Computed values

Compound & Symmetry & System & Functional & Result \\
\hline
Sc2Zr3S7 & C2/m & wavelength: 633, thickness: 200 & PBEsol & plasma energy (minimum over polarisation directions) 0.86 eV; middle principal plasma frequency normalised by the highest 0.71; 633 nm reflectivity 36 %; negative of the ratio of the real to the imaginary part of the permittivity at 633 nm 0.00; lightness index L* 62; a* 8 \\
MgZr2CF4 & R-3m & - & r2SCAN+rVV10 & plasma energy (minimum over polarisation directions) 0.00 eV; flat-surface solar absorptance 45 %; negative of the ratio of the real to the imaginary part of the permittivity at 1550 nm 2.35; 1550 nm reflectivity 67 %; reflectivity difference ΔR between polarisations at λ = 1550 nm 71 points \\
KBa3F6 & R-3m & - & r²SCAN & plasma energy (minimum over polarisation directions) 0.01 eV; flat-surface solar absorptance 73 % \\
Li2NiGa & F-43m & - & r²SCAN & plasma energy (minimum over polarisation directions) 6.93 eV; flat-surface solar absorptance 26 %; negative of the ratio of the real to the imaginary part of the permittivity at 633 nm 1.10; 633 nm reflectivity 70 %; luminous transmittance in daylight (10 nm film) 41 %; reflectivity difference ΔR between polarisations at λ = 633 nm 0 points \\
Y2MgSn2 & P4/mbm & wavelength: 300, thickness: 10 & PBE & plasma energy (minimum over polarisation directions) 2.48 eV; 300 nm reflectivity 55 %; negative of the ratio of the real to the imaginary part of the permittivity at 300 nm 0.45; lightness index L* 77; a* 1; b* value 0.00 \\
MoI2F6 & Cmmm & - & r²SCAN & plasma energy (minimum over polarisation directions) 0.12 eV; flat-surface solar absorptance 54 %; negative of the ratio of the real to the imaginary part of the permittivity at 633 nm 2.00; 633 nm reflectivity 35 %; reflectivity difference ΔR between polarisations at λ = 633 nm 95 points \\
LiCa2CuSb4 & P-4m2 & wavelength: 633, thickness: 10 & PBEsol & plasma energy (minimum over polarisation directions) 2.92 eV; energy width ΔE of the transparent range above the lowest plasmon resonance 0.00 eV; 633 nm reflectivity 63 %; negative of the ratio of the real to the imaginary part of the permittivity at 633 nm 1.20; lightness index L* 75; a* 9 \\
ZnAl & P-6m2 & wavelength: 633, thickness: 10 & PBEsol & plasma energy (minimum over polarisation directions) 9.39 eV; middle principal plasma frequency normalised by the highest 0.87; 633 nm reflectivity 92 %; negative of the ratio of the real to the imaginary part of the permittivity at 633 nm 2.88; lightness index L* 97; a* 0.00 \\
KBa2Cu3P3 & P-6m2 & - & r2SCAN+rVV10 & plasma energy (minimum over polarisation directions) 0.05 eV; flat-surface solar absorptance 64 %; negative of the ratio of the real to the imaginary part of the permittivity at 633 nm 0.00; 633 nm reflectivity 30 % \\
YZrNbN3 & P3m1 & - & r2SCAN+rVV10 & plasma energy (minimum over polarisation directions) 4.68 eV; flat-surface solar absorptance 32 %; negative of the ratio of the real to the imaginary part of the permittivity at 633 nm 1.14; 633 nm reflectivity 75 % \\
TlBa2TeO6 & C2/m & - & r²SCAN & plasma energy (minimum over polarisation directions) 2.76 eV; flat-surface solar absorptance 73 %; luminous transmittance in daylight (200 nm film) 7 % \\
Cs2PtAu & P-3m1 & - & r2SCAN+rVV10 & plasma energy (minimum over polarisation directions) 0.32 eV; flat-surface solar absorptance 63 %; negative of the ratio of the real to the imaginary part of the permittivity at 1064 nm 0.09; 1064 nm reflectivity 38 %; luminous transmittance in daylight (10 nm film) 74 %; reflectivity difference ΔR between polarisations at λ = 1064 nm 56 points \\